Calculated properties

Q: What does r2SCAN give for a neutral O vacancy (site 1 of 4) in ScInGe2O7 (C2) (33-atom cell)?
A: The average outward displacement of the defect's nearest neighbors is -0.100 Å and the maximum atomic displacement in the host lattice is 0.673 Å.

Task: estimate the HSE06@PBE result for a (001)-oriented film of lead(II) chloride (ca. 9 Å thick, outermost chlorine exchanged for fluorine).
Answer: VBM depth below vacuum 7.12 eV

Q: What does mBEEF give for the (101) facet of tetragonal NaAlPo2 (I4/mcm) (t_film = 10.7 Å) (remark: doubtful: it includes the strain energy of another functional's geometry)?
A: The surface energy is 0.36 J m⁻².

Task: estimate the r2SCAN result for monoclinic Mg2Zn4Se5Te (Cm).
Answer: theoretical energy gap 1.59 eV

Q: What does r2SCAN+D3(BJ)-ATM give for the (100) facet of tetragonal AgCuAl2S4 (I-42m) (t_film = 5.3 Å)?
A: The surface energy is 1.32 J m⁻².

Task: estimate the PBEsol result for a (110) film of Y3Zn2Ga (about 8 Å thick, with Sn for the outermost Ga).
Answer: average nearest-neighbour interatomic distance 2.996 Å, thickness excluding van der Waals radii 5.903 Å and nearest-neighbour distance from a substitution site to the rest of the slab 3.075 Å

Task: estimate the r2SCAN+rVV10 result for CrB-type NbB (Cmcm).
Answer: D(E) averaged from about 0.4 eV below to about 0.4 eV above E_F 0.228 states/eV per atom

Q: What does HSE06 give for the (001) facet of monoclinic Cs2MoO2S2 (C2/c) (t_film = 8.7 Å)?
A: The surface energy is 0.10 J m⁻².

Task: estimate the r2SCAN result for the (100) facet of tetragonal HfTaSi (P4/nmm) (t_film = 7.6 Å).
Answer: average nearest-neighbour interatomic distance 2.688 Å, geometric slab thickness excluding atomic radii 5.818 Å and minimum atomic pair distance r_min 2.665 Å

Task: estimate the r2SCAN result for tetragonal ZrMnGe2 (P4/nmm) (remark: doubtful).
Answer: magnetization M 0.61 μ_B/atom

Q: What does r2SCAN give for monoclinic Ba2Ti6O13 (C2/m)?
A: The D(E) averaged from about 0.4 eV below to about 0.4 eV above E_F is 0.313 states/eV per atom.

Task: estimate the PET-OMat-S (machine-learned potential) result for La8P4SeS2 (C2/m).
Answer: aggregate shear-wave velocity V_S 2.518 km s⁻¹ and θ_D^el 272.9 K

Task: estimate the r2SCAN result for In2Al2PSbAs2 (Cmm2).
Answer: m_h* (harmonic average over directions) 0.170 m0, arithmetic mean of the Voigt and Reuss shear moduli 34.31 GPa, E_Hill 87.35 GPa, ΔE_mix vs. Cmm2 In2Al2PAs3 and Cmm2 In2Al2PSb3 19.41 meV/atom, ν_H 0.273 and Vickers hardness (empirical model) 5.181 GPa

Task: estimate the GAM result for Mo substituting for Al (6-fold site) in θ-Al2O3 (C2/m) (1 in 12) (remark: doubtful: differences from other cells or methods may come from unequal k-meshes, smearings or other settings).
Answer: maximum spin magnetic moment on a single atom 2.576 μB

Task: estimate the r2SCAN result for a B-on-Si substitution in orthorhombic Zn2SiO5 (Imm2) (1/4 substitution).
Answer: ΔE_sub 3.43 eV

Task: estimate the HSE06 result for the (0001) facet of rhombohedral Nb3W (R-3m) (t_film = 5.6 Å).
Answer: theoretical energy gap 0.00 eV

Q: What does BLYP give for monoclinic Pt4Cu (C2/m) (remark: doubtful: the average over energy may be far from the value at the Fermi level itself, and can even change the other way)?
A: The D(E) averaged from about 0.4 eV below to about 0.4 eV above E_F is 1.102 states/eV per atom.

Q: What does PET-OMAD-S (machine-learned potential) give for orthorhombic ordered LaAl0.5Ga0.5 (Cmcm)?
A: The bulk elastic modulus is 58 GPa.

Task: estimate the SevenNet-l3i5 (machine-learned potential) result for the (110) facet of monoclinic RuNi4Al5 (C2/m) (t_film = 7.7 Å).
Answer: surface energy 1.71 J m⁻²

Q: What does r2SCAN give for a Se-on-S substitution in B1 yttrium monosulfide (25% Se doping)?
A: The D(E) averaged from about 0.4 eV below to about 0.4 eV above E_F is 0.437 states/eV per atom.

Q: What does PBEsol give for Ag substituting for Pt in SrMg2PtSi (I4mm) (1 in 5)?
A: The D(E) averaged from about 0.4 eV below to about 0.4 eV above E_F is 0.439 states/eV per atom.

Task: estimate the HSE06 result for a Cl-on-S substitution (site 3 of 5) in monoclinic Zn6S5Se (Cm) (1/15 substitution).
Answer: theoretical largest energy gap near the Fermi level 2.219 eV and theoretical gap between the highest occupied and lowest unoccupied levels 0.000 eV

Task: estimate the HSE06 result for Ta3MnGa2C2 (P3m1) (remark: doubtful).
Answer: cell spin magnetic moment 11.67 μB

Q: What does r2SCAN give for Ca2RhAl3 (R-3m)?
A: The D(E) averaged from about 0.4 eV below to about 0.4 eV above E_F is 0.473 states/eV per atom.